Calculations on Sn3ZrSe8 [P-3m1] with DFT-HSE06 yield a mean electron effective mass of 0.49 electron masses.

Calculations on KRb2CuO2 [I4/mmm] with DFT-HSE06 yield a mean electron effective mass of 1.09 electron masses.

With DFT-r2SCAN, we obtain for K2Mg3SiP4 [C222] a mean electron effective mass of 0.49 electron masses.

Calculations on Be3Cd2STe4 [Cm] with DFT-PBEsol yield a mean electron effective mass of 0.26 electron masses.

With r²SCAN-L, we obtain for LiSr2NTe [P4/mmm] (remark: doubtful: the gap is so narrow that the bands may be inverted) a mean electron effective mass of 0.21 electron masses.

With BEEF-vdW, we obtain for Na2AgScCl6 [R-3] a mean electron effective mass of 1.49 electron masses.

Calculations on Li3LuSc2Te6 [P-31m] with rMS-RPBEl yield a mean electron effective mass of 0.56 electron masses.

With DFT-PBEsol, we obtain for InGa2Al2P5 [I-4m2] a mean electron effective mass of 0.29 electron masses.

Calculations on Sr2Ca2Mg2As3P [Cm] with DFT-HSE06 yield a mean electron effective mass of 0.33 electron masses.

Calculations on Au3AlRh2S6 [C2/m] with MGGAC yield a mean electron effective mass of 0.60 electron masses.

With DFT-PBEsol, we obtain for CdInPSe [R3m] a mean electron effective mass of 0.04 electron masses.

With DFT-r2SCAN, we obtain for Rb2K2Sr3CaSb4 [Fmm2] a mean electron effective mass of 0.25 electron masses.

Calculations on AgMgCuSe2 [P2/c] with rev-vdW-DF2 yield a mean electron effective mass of 0.28 electron masses.

With DFT-PBEsol, we obtain for MgCdHgZnSe4 [Pm] a mean electron effective mass of 0.07 electron masses.

With DFT (LDA), we obtain for Zn5S4Se [R3m] a mean electron effective mass of 0.15 electron masses.

Calculations on Sn2PbSiO8 [Cmm2] with r²SCAN-L yield a mean electron effective mass of 0.19 electron masses.